Calculated properties

* AuO2 (space group Cmcm), +3% biaxial strain in the (001) plane: PBE+D3(BJ) density 9.011 g/cm³, strain normal to the (001) plane -2.770 %
* AuNi (space group P4/mmm): PBE density 14.77 g/cm³, mean distance to the nearest neighbour 2.668 Å, lattice constant a 2.907 Å, lattice constant c 3.402 Å, mean distance from the Ni site to its 12 nearest neighbours 2.748 Å